Simulation summary

compound, space group, system, method, remark, result, measured
PbAl2GeI2, -, "Sn_Ge in a sheet, site fraction 1/4", DFT-LDA, -, calculated ε(lowest unoccupied) − ε(highest occupied) 0.000 eV, -
ordered Hg0.5Zn0.5Se0.5Te0.5, No. 160, "(11-20) slab, film 6.5 angstroms in thickness", GGA-PBEsol, -, calculated direct band gap 0.990 eV, -
PbGeCSi, No. 156, "(11-20) slab, film 3.8 angstroms in thickness", GGA-PBEsol, -, calculated band-gap energy 0.8 eV, -
K, Im-3m, "(001) surface, 10.4 Å film", WC, doubtful: it includes the strain energy of another functional's geometry, surface energy γ 0.1 J/m^2, K (Im-3m): mean surface energy 0.12 J/m²
tungsten telluride, -, freestanding sheet, optB86b-vdW, -, CBM depth below vacuum 3.6 eV, -
Sb3GaSe4Te2, No. 8, "freestanding sheet, thickness of 2 layers", r2SCAN+D3(BJ), doubtful, ionization potential 4.8 eV, -
MoTaN2, No. 156, "P_N (site 2 of 4), site fraction 1/16", GGA-PBEsol, -, ΔE_sub 1.6 eV, -
Al9NbTa2, No. 12, "(100) slab, film 8.5 angstroms in thickness", DFT-LDA, -, DOS within ~0.2 eV of E_F 0.730 states/eV per atom, -
ordered Ga0.5Al0.5N, No. 156, "(11-20) slab, film 6.3 angstroms in thickness", HSE06@PBE, -, calculated band-gap energy 3.6 eV, -
chalcopyrite copper aluminium diselenide, -, -, PET-OMAD-S (machine-learned potential), -, Hill shear modulus 26.76 GPa; isotropic Young's modulus in the Voigt–Reuss–Hill (VRH) scheme 71.24 GPa; elastic tensor component C11 91.84 GPa; elastic tensor component C12 58.46 GPa; elastic tensor component C13 60.12 GPa; elastic tensor component C33 91.32 GPa, -
Ni7Si4, No. 187, "Ga_Si (11-fold site), 25% Ga doping", GGA-PBEsol, "doubtful: the average over energy may be far from the value at the Fermi level itself, and can even change the other way", DOS within ~0.4 eV of E_F 0.499 states/eV per atom, -
Si3H, P-3m1, "sheet, 1 layer", rev-vdW-DF2, -, energy of cleavage 0.2 J/m^2, -
HfVSe4, C2/m, -, HSE, -, calculated band-gap energy 0.0 eV, -
MgCdTe2, R3m, "(11-20) surface, 9.3 Å film", HSE, -, calculated band-gap energy 2.6 eV, -
breithauptite (NiSb), P63/mmc, "(11-20) surface, 5.9 Å film", r²SCAN, -, DOS within ~0.4 eV of E_F 0.628 states/eV per atom, -
Al2NP, No. 160, "(11-20) slab, film 8.6 angstroms in thickness", HSE, -, CBM depth below vacuum 4.0 eV, -
PbSnTe2, P4/mmm, "(110) surface, 12.7 Å film", HSE, -, ionization potential 4.5 eV, -
SnSb, Pmna, "(100) surface, 12.0 Å film", GGA-PBEsol, doubtful, DOS within ~0.2 eV of E_F 0.431 states/eV per atom, -
NbWGe2Si2, C2/m, "(100) surface, 8.1 Å film", GGA-PBEsol, -, surface energy γ 1.9 J/m^2, -
cubic gallium(III) phosphide, -, "Ga_P^{0}, supercell of 32 atoms", GGA-PBEsol, "doubtful: the moment doesn't fit the electron count, so bands are partly filled on this k-mesh", net μ_spin per cell 0.889 μB; maximum atom-resolved spin moment 0.087 μB, -
Heusler SnRh2Mn, -, "(110) slab, film 4.4 angstroms in thickness", GGA-PBEsol, -, work function 4.6 eV, -
Al8As3PSb4, I-4m2, -, GGA-PBEsol, -, cell volume per atom 26 Å³ per atom, -
Co3Hf3Ge2Si, No. 174, -, RPBE, doubtful: it includes the strain energy of another functional's geometry, ΔH_f -0.6 eV per atom, -
TiSnS4, P2/m, "sheet, 1 layer", PBE+D3(BJ), -, energy of cleavage 0.4 J/m^2, -
Li2Mg, Cmcm, -, GGA-PBE, -, DOS within ~0.2 eV of E_F 0.488 states/eV per atom, -
W3VSi8, No. 71, "(010) slab, film 3.9 angstroms in thickness", GGA-PBE, -, calculated band-gap energy 0.0 eV, -
tetragonal tungsten silicide, No. 139, -, AM05, -, DOS within ~0.2 eV of E_F 0.080 states/eV per atom, -
AuCdSb, F-43m, -, DFT-LDA, -, ΔH_f 0.0 eV per atom, -
D03 W3Ta, -, -, GGA-PBE, -, DOS within ~0.4 eV of E_F 0.400 states/eV per atom; Hill shear modulus 121.0 GPa; isotropic Young's modulus in the Voigt–Reuss–Hill (VRH) scheme 317.2 GPa; ΔE_mix vs. Im-3m Ta and Im-3m W -90.29 meV/atom; VRH Poisson's ratio 0.310; longitudinal wave speed c_L in a polycrystal 4.893 km s⁻¹, -
YVSi2, Pmc21, "(010) surface, 10.7 Å film", DFT-LDA, doubtful: it includes the strain energy of another functional's geometry, surface energy γ 1.8 J/m^2, -
SnZnBr6, No. 146, "freestanding sheet, thickness of 2 layers", PET-OMAD-S+D3(BJ) (machine-learned potential), -, energy of cleavage 0.3 J/m^2, -
Al2Hf5C3, No. 166, "B_C (site 1 of 2), 11.1% B doping", GGA-PBE, -, DOS within ~0.4 eV of E_F 0.314 states/eV per atom, -